{"compound": "MoI3(a) → MoI2(a) + I(a) on the Si-terminated (110) face of Mo5Si3", "method": "r²SCAN+rVV10//rev-vdW-DF2", "remark": "this method puts whole depositions too far uphill", "ΔE_rxn (species adsorbed separately) [eV]": -0.56}
{"compound": "AlN(0001), with NH2 on three in four of the top Al atoms and NH3 on the rest, then modified (NH2 replaced by F: 1.0 per nm²)", "system": "recoil ejection of F from the surface, T = 0 K, cell area A = 1.00 nm², outward recoil ⊥ surface, F bound to 1 surface Al, height −0.80 Å relative to the topmost atom", "method": "HSE06 on r²SCAN geometries", "remark": "not checked against measurements", "neutral F removal energy at frozen geometry [eV]": 7.13}
{"compound": "H3SiNMe2 adsorbed on the clean Ru(10-10) surface", "system": "coverage 1.09 per nm², reacted: split into SiC2H6N (on Ru) and 3 × H (on Ru), 3 Si-H bonds opened", "method": "r²SCAN+rVV10", "nonlocal correlation contribution to the adsorption energy (dispersion) [eV]": -0.54}
{"compound": "hydroxylated (101) face of α-cristobalite SiO2 with 4.9 OH nm⁻² present as single silanols", "system": "gain peak (mostly the O-H stretch of hydrogen-bonded OH2 bonded to La) in the infrared difference spectrum (after less before, reacting groups only, field normal to the surface, 20 cm-1 line width) of the step La-O-H* + Hf(NMe2)4 → La-O-Hf(NMe2)3* + HNMe2 (earlier: LaCp3 binds at O-H and loses Cp as CpH, then H2O replaces the grafted group's Cp with OH, releasing CpH (twice)), computational cell 1.6 nm² in area", "method": "r²SCAN+rVV10", "remark": "not checked against measurements; other bonds also changed, which the equation doesn't show; the product may have lower forms", "IR intensity gained per cell (single-line equivalent at equal height) [km/mol]": 310}
{"compound": "transition state for N diffusion into the stepped Ir(211) surface", "system": "N adlayer at 5.5 atoms nm⁻², 4 per cell, its weakest-bound atom between the most stable site no deeper than 2.15 Å and the most stable site 2.15–4.3 Å deep, other adatoms left on the surface", "method": "rev-vdW-DF2", "N z-coordinate relative to the top atoms of the clean slab (positive towards vacuum) [angstrom]": -3.00, "N–Ir nearest-neighbour distance [angstrom]": 1.85, "d(N–N) to the nearest other atom of the adlayer [angstrom]": 4.49, "QTAIM charge of N [e]": -0.79}
{"compound": "gas-phase reaction of ScBr3 with (CH3)2NNH2 to form Sc(CH3N(CH3)NH)Br2 by proton transfer and HBr elimination", "method": "ωB97M-V//ωB97X-D3(BJ)", "remark": "this method missed its lab check on transition metals' reaction enthalpies", "ΔHr(T = 298 K) [kJ/mol]": 5.6, "Gibbs free energy of the products relative to the reactants at 100 °C and 1 bar [kJ/mol]": 13.9, "Gibbs free energy of the products relative to the reactants at 200 °C and 1 bar [kJ/mol]": 16.1, "Gibbs free energy of the products relative to the reactants at 300 °C and 1 bar [kJ/mol]": 18.0, "Gibbs free energy of the products relative to the reactants at 400 °C and 1 bar [kJ/mol]": 19.8}
{"compound": "amorphous InGaZnO_x (In/Ga/Zn molar ratio 5/1/3)", "system": "O atom (bonded to 1 In, 1 Ga and 2 Zn; 2.61 Å from the defect) at an O vacancy holding two H (charge +2; as one H on metal and a hydroxyl; the missing O was bonded to 2 In and 2 Zn; nearest metals In at 1.9 Å, Zn at 2.1 Å, Zn at 2.2 Å, In at 2.6 Å and Zn at 3.7 Å)", "method": "r²SCAN", "remark": "such values missed their lab check; a learned potential made the glass", "¹⁷O quadrupolar coupling constant C_Q [MHz]": 2.79, "η (EFG)": 0.78}
{"compound": "model 3 of an F-containing O vacancy near the interface of SiO2 on Si(001)", "system": "0.4 Å deep in a-SiO2, measured from interface 1", "method": "HSE", "remark": "one site in one model; not checked against measurements", "energy gained by binding F, relative to interstitial F 5.2 Å into a-SiO2, for EF at the Si valence-band edge [eV]": 2.43}